Simulation summary

1. Rh₂AuSn₄(101̄1) [R3̄m], top layer Sn, then Sn and Rh: DFT (r2SCAN) surface energy 0.89 J/m2
2. Mo₅Ge₃(110) [I4/mcm], top layer half a layer of Ge, then 2 Mo: DFT (r2SCAN) surface energy 1.72 J/m2
3. CaCrP₂O₇(101) [P1̄], top layer 2 O, then Cr: r2SCAN+U surface energy 0.52 J/m2
4. Y3InN [Pm-3m], (110) surface, ending in half a plane of Y over YInN: DFT (r2SCAN) surface energy 1.46 J/m2